Calculations on PtAuNi2Si2 [P3m1, no. 156] with DFT-PBEsol yield a resistivity times mean free path, ρλ (in the basal plane) of 10.39 10⁻¹⁶ Ω m², a resistivity times mean free path, ρλ (along c) of 15.22 10⁻¹⁶ Ω m², a Poisson's ratio (Hill average) of 0.418, a longitudinal speed of sound in a polycrystal of 4.219 km/s, a transverse speed of sound in a polycrystal of 1.584 km/s and an elastic Debye temperature of 223.6 K.
Calculations on TiCoAgCu [P4mm, no. 99] (external pressure of 8 GPa) with DFT-PBEsol yield a resistivity times mean free path, ρλ (in the basal plane) of 9.483 10⁻¹⁶ Ω m² and a resistivity times mean free path, ρλ (along c) of 25.71 10⁻¹⁶ Ω m².
With DFT-PBEsol, we obtain for AuPd4In [P3m1] a resistivity times mean free path, ρλ (in the basal plane) of 8.852 10⁻¹⁶ Ω m², a resistivity times mean free path, ρλ (along c) of 17.07 10⁻¹⁶ Ω m², a Poisson's ratio (Hill average) of 0.396, a longitudinal speed of sound in a polycrystal of 4.085 km/s, a transverse speed of sound in a polycrystal of 1.695 km/s and an elastic Debye temperature of 226.8 K.
Calculations on Ti2MoGa [P4/mmm] with DFT-r2SCAN yield a resistivity times mean free path, ρλ (in the basal plane) of 10.77 10⁻¹⁶ Ω m² and a resistivity times mean free path, ρλ (along c) of 17.09 10⁻¹⁶ Ω m².
With DFT-r2SCAN, we obtain for LaRhP [P-6m2] a resistivity times mean free path, ρλ (in the basal plane) of 9.891 10⁻¹⁶ Ω m² and a resistivity times mean free path, ρλ (along c) of 48.69 10⁻¹⁶ Ω m².
With DFT-PBEsol, we obtain for LaYCu2 [P4/mmm, no. 123] a resistivity times mean free path, ρλ (in the basal plane) of 9.459 10⁻¹⁶ Ω m², a resistivity times mean free path, ρλ (along c) of 14.90 10⁻¹⁶ Ω m², a Poisson's ratio (Hill average) of 0.339, a longitudinal speed of sound in a polycrystal of 3.844 km/s, a transverse speed of sound in a polycrystal of 1.895 km/s and an elastic Debye temperature of 227.8 K.
With DFT-PBEsol, we obtain for Zr2V3Ir [R-3m, no. 166] a resistivity times mean free path, ρλ (in the basal plane) of 19.05 10⁻¹⁶ Ω m², a resistivity times mean free path, ρλ (along c) of 16.02 10⁻¹⁶ Ω m², a Poisson's ratio (Hill average) of 0.338, a longitudinal speed of sound in a polycrystal of 5.594 km/s, a transverse speed of sound in a polycrystal of 2.768 km/s and an elastic Debye temperature of 366.4 K.
With DFT-PBEsol, we obtain for YCu3Al2 [P6/mmm] a resistivity times mean free path, ρλ (in the basal plane) of 12.03 10⁻¹⁶ Ω m², a resistivity times mean free path, ρλ (along c) of 11.10 10⁻¹⁶ Ω m², a Poisson's ratio (Hill average) of 0.259, a longitudinal speed of sound in a polycrystal of 5.759 km/s, a transverse speed of sound in a polycrystal of 3.284 km/s and an elastic Debye temperature of 436.1 K.
With DFT-PBEsol, we obtain for Ni2Al [I4/mmm] a resistivity times mean free path, ρλ (in the basal plane) of 7.210 10⁻¹⁶ Ω m² and a resistivity times mean free path, ρλ (along c) of 7.612 10⁻¹⁶ Ω m².
With r²SCAN+rVV10, we obtain for WCu [P4/mmm] a resistivity times mean free path, ρλ (in the basal plane) of 6.719 10⁻¹⁶ Ω m² and a resistivity times mean free path, ρλ (along c) of 10.40 10⁻¹⁶ Ω m².
Calculations on Ti2InSb3 [P-4m2, no. 115] with DFT-PBEsol yield a resistivity times mean free path, ρλ (in the basal plane) of 15.37 10⁻¹⁶ Ω m², a resistivity times mean free path, ρλ (along c) of 58.16 10⁻¹⁶ Ω m², a Poisson's ratio (Hill average) of 0.241, a longitudinal speed of sound in a polycrystal of 4.790 km/s, a transverse speed of sound in a polycrystal of 2.800 km/s and an elastic Debye temperature of 333.9 K.
Calculations on TaRuGe [P-6m2, no. 187] with DFT-r2SCAN yield a resistivity times mean free path, ρλ (in the basal plane) of 14.02 10⁻¹⁶ Ω m² and a resistivity times mean free path, ρλ (along c) of 6.192 10⁻¹⁶ Ω m².
Calculations on AgCuAl2 [I-4m2, no. 119] with DFT-r2SCAN yield a resistivity times mean free path, ρλ (in the basal plane) of 7.855 10⁻¹⁶ Ω m².
Calculations on silver gallium telluride (AgGaTe2) [R-3m, no. 166] with DFT-r2SCAN yield a resistivity times mean free path, ρλ (in the basal plane) of 13.17 10⁻¹⁶ Ω m² and a resistivity times mean free path, ρλ (along c) of 14.37 10⁻¹⁶ Ω m².
Calculations on MoNiAl2 [Fm-3m, no. 225] (+3% biaxial (001) strain at constant perpendicular cell length) with DFT-PBEsol yield a resistivity times mean free path, ρλ (in the basal plane) of 7.325 10⁻¹⁶ Ω m², a resistivity times mean free path, ρλ (along c) of 7.279 10⁻¹⁶ Ω m² and a mean in-plane stress, positive in tension of 9.568 GPa.
With r²SCAN+D3(BJ)-ATM, we obtain for bcc sodium (biaxial ε∥ = -0.75%, (111) plane) a resistivity times mean free path, ρλ (in the basal plane) of 13.87 10⁻¹⁶ Ω m², a resistivity times mean free path, ρλ (along c) of 13.88 10⁻¹⁶ Ω m² and a mean in-plane stress, positive in tension of -0.119 GPa.
Calculations on Ta3WMo2 [P4/mmm, no. 123] with DFT-PBEsol yield a resistivity times mean free path, ρλ (in the basal plane) of 6.622 10⁻¹⁶ Ω m², a resistivity times mean free path, ρλ (along c) of 7.871 10⁻¹⁶ Ω m², a Poisson's ratio (Hill average) of 0.351, a longitudinal speed of sound in a polycrystal of 4.840 km/s, a transverse speed of sound in a polycrystal of 2.321 km/s and an elastic Debye temperature of 306.0 K.
With DFT-r2SCAN, we obtain for YScCdAg [P4mm, no. 99] a resistivity times mean free path, ρλ (in the basal plane) of 11.92 10⁻¹⁶ Ω m² and a resistivity times mean free path, ρλ (along c) of 24.59 10⁻¹⁶ Ω m².
Calculations on HfTaAu [P4/nmm, no. 129] with DFT-PBEsol yield a resistivity times mean free path, ρλ (in the basal plane) of 8.555 10⁻¹⁶ Ω m², a resistivity times mean free path, ρλ (along c) of 19.85 10⁻¹⁶ Ω m², a Poisson's ratio (Hill average) of 0.323, a longitudinal speed of sound in a polycrystal of 3.963 km/s, a transverse speed of sound in a polycrystal of 2.025 km/s and an elastic Debye temperature of 255.8 K.
With DFT-PBEsol, we obtain for Sc2O [P-3m1, no. 164] a resistivity times mean free path, ρλ (in the basal plane) of 12.36 10⁻¹⁶ Ω m² and a resistivity times mean free path, ρλ (along c) of 14.16 10⁻¹⁶ Ω m².
With DFT-PBEsol, we obtain for MoAl [P4/nmm, no. 129] a resistivity times mean free path, ρλ (in the basal plane) of 10.83 10⁻¹⁶ Ω m² and a resistivity times mean free path, ρλ (along c) of 19.04 10⁻¹⁶ Ω m².
With DFT-r2SCAN, we obtain for ordered YW0.5Mo0.5 [P4mm, no. 99] a resistivity times mean free path, ρλ (in the basal plane) of 10.85 10⁻¹⁶ Ω m² and a resistivity times mean free path, ρλ (along c) of 19.97 10⁻¹⁶ Ω m².
Calculations on YScTi [I4mm, no. 107] with DFT-r2SCAN yield a resistivity times mean free path, ρλ (in the basal plane) of 10.04 10⁻¹⁶ Ω m² and a resistivity times mean free path, ρλ (along c) of 24.38 10⁻¹⁶ Ω m².
With DFT-r2SCAN, we obtain for ordered Ba0.5Sr0.5 [P-6m2, no. 187] a resistivity times mean free path, ρλ (in the basal plane) of 44.10 10⁻¹⁶ Ω m² and a resistivity times mean free path, ρλ (along c) of 28.60 10⁻¹⁶ Ω m².